The reaction N-H* + Hf(NMe2)4 → N-Hf(NMe2)3* + HNMe2 (Hf(NMe2)4 = tetrakis(dimethylamido)hafnium) on aminated monoclinic HfO2(001), with 3.8 bridging NH2 and 3.8 bridging OH per nm² (1.06 nm² cell) was studied in HSE06-D3(BJ)//r²SCAN+rVV10 (remark: not checked against measurements; the slab has a lower form), where its reaction energy (from the separated reactants to the adsorbed products) equals -1.77 eV, its reaction energy (from the separated reactants to the separated products) equals -1.38 eV, its reaction energy (from the separated reactants to the separated products, with the surface annealed) equals -1.53 eV and its desorption energy of the gaseous product equals 0.38 eV.

The reaction Co(CO)3(NO) → Co(CO)3(NO)* (between the inhibitors) at a full inhibitor layer of (dimethylamino)trimethylsilane (bound by SiMe3(NMe2) → SiC5H14N* + ½ H2; 1.9 per nm²) on bare Ru(0001) (1.57 nm² cell) was studied in rev-vdW-DF2//r²SCAN+rVV10 (remark: not checked against measurements; the inhibitors move aside, over an unknown barrier), where its reaction energy (from the separated reactants to the adsorbed products) equals -3.02 eV.

The reaction O-H* + HfCl4 → O-HfCl3* + HCl at a full inhibitor layer of (dimethylamino)trimethylsilane (bound by SiMe3(NMe2) + H* → SiC3H9* + C2H7N; 2.5 per nm²), less one molecule per cell, on α-cristobalite SiO2(101) with 4.9 single silanols per nm² (1.63 nm² cell) was studied in optB88-vdW//r²SCAN+rVV10 (remark: not checked against measurements), where its reaction energy (from the separated reactants to the separated products) equals -0.26 eV.

Within r²SCAN+rVV10, the reaction O-H* + Ru(tmm)(CO)3 → O-Ru(CO)3(tmm·H)* (Ru(tmm)(CO)3 = tricarbonyl(trimethylenemethane)ruthenium) at a full inhibitor layer of aniline (bound by aniline + OH* → C6H6N* + H2O; 2.7 per nm²), less one molecule per cell, on amorphous MoO<sub>3</sub> with 4.1 OH/nm² (model of the native oxide on Mo) (1.46 nm² supercell) (remark: not checked against measurements; a structure isn't fully relaxed; one patch of a glass that a learned potential made) is found to have a reaction energy (from the separated reactants to the adsorbed products) of -0.62 eV.

Within rev-vdW-DF2//r²SCAN+rVV10, the reaction [C6H6N]* + Si2Cl6 → Cl* + [C6H6N]Si(SiCl3)Cl2 at a full inhibitor layer of aniline (bound by aniline → C6H6N* + ½ H2; 5.4 per nm²) on pristine Cu(111) (1.48 nm² supercell) (remark: not checked against measurements; a surface atom is drawn up, over an unknown barrier) is found to have a reaction energy (from the separated reactants to the adsorbed products) of -0.28 eV and a reaction energy (from the separated reactants to the separated products) of 0.53 eV.

The reaction [C6H6N]* + SiH3(NSi2H6) → NSi2H6* + [C6H6N]SiH3* at a full inhibitor layer of aniline (bound by aniline → C6H6N* + ½ H2; 4.5 per nm²), less one molecule per cell, on pristine (100) surface of TiN (1.78 nm² supercell) was studied in r²SCAN+rVV10 (remark: not checked against measurements), where its reaction energy (from the separated reactants to the adsorbed products) equals -0.18 eV.